## Lu3LaO6 (space group Cm, no. 8)
HSE results
elastic Debye temperature: 339.6 K

## In5GaP3As3 (space group Pm), neutral P vacancy (site 1 of 3), 24-atom cell, from the pure elements
r2SCAN+rVV10 results
formation energy: 2.65 eV

## BiAgBa(100) surface (space group P4/nmm, no. 129), 5.0 Å film
r²SCAN results
electron affinity: 2.53 eV

## Mo2V(001) surface (space group C2/m, no. 12), 8.7 Å film
r²SCAN results
mean distance to the nearest neighbour: 2.580 Å
distance between the film's outermost nuclei: 6.462 Å
shortest distance between two atoms: 2.554 Å

## Al2InYN4 (space group I-4, no. 82), neutral v_Y, 40-atom cell
r²SCAN results
net spin moment of the cell: 3 μB
largest spin moment on one atom: 0.521 μB

## Al7Ga2W2(010) surface (space group C2/m, no. 12), 8.1 Å film
rMS-RPBEl results
density of states within about 0.2 eV of the Fermi level: 0.522 states/eV per atom

## Pd6Ba2GeAs (space group R-3m, no. 166)
r²SCAN results
formation energy: -0.71 eV per atom

## Ga8Se5S3 (space group P3m1, no. 156), neutral v_Se (site 4 of 5), 48-atom cell, from the pure elements
optPBE-vdW results
remark: doubtful: it includes the strain energy of another functional's geometry
formation energy: 2.17 eV

## FrAsSe3(100) surface (space group P2_1, no. 4), 14.8 Å film
HSE results
calculated band gap: 1.44 eV

## AgTi2Zr3 (space group P4/mmm, no. 123)
AM05 results
calculated band gap: 0.00 eV

## GaSc3Y2N6 (space group C2/m, no. 12)
PET-MAD-S 1.6 (machine-learned potential) results
bulk modulus: 167 GPa

## Rh3Ti2, thin film exposing the (001) face, about 8 Å thick, with Co for the outermost Rh
GGA-PBEsol results
work function: 4.54 eV

## Co2CaSiP(100) surface (space group I4mm, no. 107), 5.7 Å film
HSE results
calculated band gap: 0.00 eV

## AlVZnO4 (space group Imma, no. 74), Mg_V, 1 in 4
HSEsol results
net spin moment of the cell: 5 μB
largest spin moment on one atom: 1.657 μB

## sillimanite (Al2SiO5) (space group Pnma, no. 62), Mn_Al (6-fold site), 1 in 8
TASK results
net spin moment of the cell: 3.997 μB
largest spin moment on one atom: 3.857 μB

## Y4SiGeS2(100) surface (space group I-4m2, no. 119), 8.5 Å film
GGA-PBEsol results
density of states within about 0.2 eV of the Fermi level: 0.293 states/eV per atom

## PdCoLaSb2 (space group Cmme, no. 67), Fe_Co, 1 in 6
GGA-PBEsol results
density of states within about 0.4 eV of the Fermi level: 0.554 states/eV per atom

## Al4Pt4Sr3 (space group I-42m, no. 121), Zn_Al, 1 in 12
MACE-MPA-0 (machine-learned potential) results
substitution energy: 0.58 eV

## GaPd2Mg(110) surface (space group Fm-3m, no. 225), 6.5 Å film
r2SCAN-L results
calculated band gap: 0.00 eV

## CoTeS (space group P3m1, no. 156), isolated sheet, 2 layers
rVV10 results
remark: doubtful
work function: 4.58 eV

## NiRh2Mg (space group I-4m2, no. 119)
r²SCAN results
volume: 13.4 Å³ per atom

## AuAgFr2Cl6(100) surface (space group I4/mmm, no. 139), 14.5 Å film
r²SCAN results
surface energy: 0.16 J/m²

## Pd25Ge9 (space group P-3), Al substituting for Ge (8-fold site), 1 in 9
HSE results
density of states within about 0.4 eV of the Fermi level: 0.334 states/eV per atom

## Pb2CdS2Se (space group P1)
r²SCAN results
lattice constant a: 4.256 Å
lattice constant b: 4.400 Å
lattice constant c: 9.115 Å

## Zn2CdMg3Te6 (space group Cm, no. 8)
PET-MAD-S 1.6 (machine-learned potential) results
formation energy: -0.83 eV per atom

## CoHfSi(010) surface (space group Pnma, no. 62), 5.7 Å film
vdW-DF-C09 results
density of states within about 0.2 eV of the Fermi level: 0.655 states/eV per atom

## Ni2Co20FeMn (space group Amm2, no. 38)
HSEsol results
density of states within about 0.4 eV of the Fermi level: 0.353 states/eV per atom
spin polarisation near the Fermi level: -44.18 %
largest spin moment on one atom: 3.561 μB

## Ni2Co3Fe (space group P3m1, no. 156)
EAM (force field) results
elastic constant C44: 51.66 GPa
Poisson's ratio (Hill average): 0.338
longitudinal speed of sound in a polycrystal: 5.347 km/s
transverse speed of sound in a polycrystal: 2.644 km/s
elastic Debye temperature: 396.0 K

## SnZr2HfSe8 (space group P-3m1, no. 164), neutral Sn_Hf, 48-atom cell
HSE06+D3(BJ) results
calculated gap between filled and empty levels: 0.039 eV

## TaScMgO5 (space group Amm2, no. 38), N_O (site 2 of 6), 1 in 30
r2SCAN+rVV10 results
remark: doubtful: it includes the strain energy of another functional's geometry
substitution energy: 5.31 eV

## Sr2ZnPBi(010) surface (space group P2_1/m, no. 11), 6.7 Å film
HISS+SOC results
ionization potential: 4.02 eV

## PtRhRuNb (space group Pmmm, no. 47), neutral v_Rh, 32-atom cell
DFT-LDA results
density of states within about 0.4 eV of the Fermi level: 0.693 states/eV per atom